TiNiGa (I4mm) was studied in DFT (PBEsol), where its density of states within about 0.2 eV of the Fermi level equals 0.951 states/eV per atom, its mean Fermi velocity equals 2.647 10⁵ m/s, its shear modulus (Hill average) equals 57.95 GPa, its Young's modulus (Hill average) equals 154.8 GPa, its elastic constant C11 equals 187.7 GPa and its elastic constant C12 equals 140.6 GPa. Within TM, L12 TaRh3 (Pm-3m) (under uniaxial strain of +2.4% in the [001] direction) is found to have a density of states within about 0.2 eV of the Fermi level of 0.523 states/eV per atom, a mean Fermi velocity of 5.204 10⁵ m/s, an energy relative to the unstrained cell of 8.283 meV/atom and a uniaxial stress, positive in tension of 7.842 GPa. Si4GeC3 (P-43m) (+1.6% (001) biaxial strain, out-of-plane dimension fixed) was studied in r²SCAN+D3(BJ), where its density of states within about 0.2 eV of the Fermi level equals 0.113 states/eV per atom, its energy relative to the unstrained cell equals 7.661 meV/atom and its mean in-plane stress, positive in tension equals 5.972 GPa. Within DFT (PBEsol), Ca2RhPt3 (R-3m) (+4.5% shear deformation between [1-100] and [0001]) is found to have a density of states within about 0.2 eV of the Fermi level of 0.416 states/eV per atom, an energy relative to the unstrained cell of 7.794 meV/atom and a shear stress of 3.085 GPa. Within DFT (PBEsol), Zr2N2Te (P63/mmc) (under 5 GPa pressure) is found to have a density of states within about 0.2 eV of the Fermi level of 0.108 states/eV per atom. cobalt monoboride (Pnma) ((001) in-plane biaxial strain of -1.6%) was studied in DFT-LDA, where its density of states within about 0.2 eV of the Fermi level equals 0.187 states/eV per atom. Within HSEsol, ordered Sn0.5Ge0.5 (P63mc) (under uniaxial strain of -1% in the [0001] direction) is found to have a density of states within about 0.2 eV of the Fermi level of 0.012 states/eV per atom. Within BEEF-vdW, VZrCN (P4/nmm) (in the unit cell of VTiCN) is found to have a density of states within about 0.2 eV of the Fermi level of 0.442 states/eV per atom. Ag4SnSb (P4/mmm) ((110) in-plane biaxial strain of +1%) was studied in r2SCAN meta-GGA, where its density of states within about 0.2 eV of the Fermi level equals 0.336 states/eV per atom, its energy relative to the unstrained cell equals 1.142 meV/atom and its mean in-plane stress, positive in tension equals 0.822 GPa. Ti3NiN (Cmcm) (in the unit cell of Zr3NiN) was studied in r2SCAN meta-GGA, where its density of states within about 0.2 eV of the Fermi level equals 0.816 states/eV per atom. Within r2SCAN meta-GGA, Ga4NPAs2 (Amm2) is found to have a density of states within about 0.2 eV of the Fermi level of 0.072 states/eV per atom. Within HSEsol, KNaIn2Si2 (P4mm) is found to have a density of states within about 0.2 eV of the Fermi level of 0.121 states/eV per atom. Within DFT (PBEsol), RaAu2Cl6 (Immm) is found to have a density of states within about 0.2 eV of the Fermi level of 0.144 states/eV per atom, a shear modulus (Hill average) of 7.38 GPa, a Young's modulus (Hill average) of 20.57 GPa, a Poisson's ratio (Hill average) of 0.394, a longitudinal speed of sound in a polycrystal of 2.748 km/s and a transverse speed of sound in a polycrystal of 1.149 km/s. Within r2SCAN meta-GGA, BaCd4La (F-43m) (on the lattice of BaMg4La) is found to have a density of states within about 0.2 eV of the Fermi level of 0.737 states/eV per atom, a Drude plasma energy (mean over directions) of 3.739 eV and a resistivity times mean free path, ρλ (mean over directions) of 18.44 10⁻¹⁶ Ω m². Within AM05, BaMgAl3 (I-4m2) (on the lattice of BaMgGa3) is found to have a density of states within about 0.2 eV of the Fermi level of 0.363 states/eV per atom. CaNiAg4 (P-6m2) was studied in DFT (PBEsol), where its density of states within about 0.2 eV of the Fermi level equals 0.387 states/eV per atom, its shear modulus (Hill average) equals 36.01 GPa, its Young's modulus (Hill average) equals 95.74 GPa, its elastic constant C11 equals 134.7 GPa, its elastic constant C12 equals 65.97 GPa and its elastic constant C13 equals 68.31 GPa.